Computed values

orthorhombic Fe10YLa in Pmmm, orthorhombic / r²SCAN / Bader partial charge averaged over La sites: 1.35 e / Bader partial charge averaged over Y sites: 1.67 e / Bader partial charge averaged over Fe sites: -0.30 e
orthorhombic Pd3Ba2 in Cmce, orthorhombic / r²SCAN / B0: 57 GPa
orthorhombic Sr3Se2S in Immm, orthorhombic / r²SCAN+rVV10 shifted to the HSE06 gap / static refractive index n(0): 2.14 / high-frequency relative permittivity: 4.59 / RI at 589 nm: 2.24 / birefringence in the long-wavelength limit: 0.001 / Δn at 589 nm: 0.002 / Abbe value: 16
orthorhombic AlPdY / r²SCAN / electric field gradient Vzz at Y: 5.14 ×10²¹ V/m² / electric field gradient asymmetry η at the yttrium nucleus: 0.13 / electric field gradient Vzz at Al: -1.15 ×10²¹ V/m² / electric field gradient asymmetry η at the aluminum nucleus: 0.73 / magnitude of e²qQ/h at the Al site: 4.07 MHz / highest Al NQR frequency: 1.13 MHz